At the r2SCAN level, Ni3Bi2Se2 [C2/m] (remark: metallic, and in good metals electrons carry most of the heat) shows a ratio of bulk modulus to shear modulus of 3.89, a longitudinal speed of sound of 3.08 km/s, a shear sound velocity of 1.35 km/s, a mean sound speed of 1.52 km/s, a Debye temperature of 168 K and a lower limit of lattice thermal conductivity of 0.44 W/(m·K).

According to r²SCAN+rVV10, BaCeP2 [R-3m] has an average partial charge on barium by Bader partitioning of 1.33 e, an average partial charge on cerium by Bader partitioning of 1.73 e and an average partial charge on phosphorus by Bader partitioning of -1.53 e.

According to r2SCAN, Pu2C3-type Gd2C3 has a plasma frequency of 1.26 eV, a r.m.s. Fermi speed of 2.77 ×10⁵ m/s and a resistivity–mean free path product (ρλ) of 91.3 ×10⁻¹⁶ Ω m².

According to r2SCAN, CdAu2Ce [Fm-3m, cubic] has an average Bader volume of Ce of 19.5 Å^3, an average Bader volume of Au of 25.4 Å^3 and an average Bader volume of Cd of 19.7 Å^3.

At the r2SCAN level, Sn2InPdBa [I4mm, tetragonal] shows a Ba 5d contribution to N(EF) in states per eV per Ba atom of 0.31, a Pd 4d contribution to N(EF) in states per eV per Pd atom of 0.17, an In 5s contribution to N(EF) in states per eV per In atom of 0.056, an In 5p contribution to N(EF) in states per eV per In atom of 0.31, a Sn 5s contribution to N(EF) in states per eV per Sn atom of 0.057 and a Sn 5p contribution to N(EF) in states per eV per Sn atom of 0.28.

According to r2SCAN, Y4La3S8 [C2/m, monoclinic] has an average partial charge on lanthanum by Bader partitioning of 1.64 e, an average partial charge on yttrium by Bader partitioning of 1.84 e and an average partial charge on sulfur by Bader partitioning of -1.54 e.

According to r2SCAN, GaMo2B [P63/mmc, hexagonal] has a volume-normalized absorption cross section of a small nanosphere in water (400–700 nm) of 9.4 μm²/μm³ and a volume-normalized absorption cross section of a small nanosphere in water (700–1350 nm) of 4.2 μm²/μm³.

At the r2SCAN level, CaAg5Ga2 [Immm] shows a reflectivity for light of wavelength 450 nm of 61 %, a reflectivity for light of wavelength 550 nm of 76 %, a reflectivity for light of wavelength 633 nm of 78 % and a reflectivity for light of wavelength 650 nm of 78 %.

At the r2SCAN level, AlGaPdBa [R3m, rhombohedral] shows an average partial charge on barium by Bader partitioning of 1.16 e, an average partial charge on palladium by Bader partitioning of -1.83 e, an average partial charge on gallium by Bader partitioning of -0.39 e and an average partial charge on aluminum by Bader partitioning of 1.05 e.

According to r²SCAN + spin-orbit coupling, Al3Tl2NaF12 [R-3m, rhombohedral] has a hole-band spin splitting of 0.00 meV, a VB spin-splitting coefficient α of 0.00 eV Å, a conduction-band spin splitting of 0.00 meV and a k-linear conduction-band spin-splitting coefficient of 0.00 eV Å.

According to r²SCAN+rVV10, Ga2InAs3 [Cc, monoclinic] has a ratio of bulk modulus to shear modulus of 1.73, a longitudinal speed of sound of 4.73 km/s, a shear sound velocity of 2.70 km/s, a mean sound speed of 3.00 km/s, a Debye temperature of 309 K and a lower limit of lattice thermal conductivity of 0.67 W/(m·K).

At the r2SCAN level, LaRhSi [Pnma] shows a 3p orbital population per Si atom (occupied states) of 2.7 and a normalized first moment of the occupied Si 3p projected density of states about EF of -3.12 eV.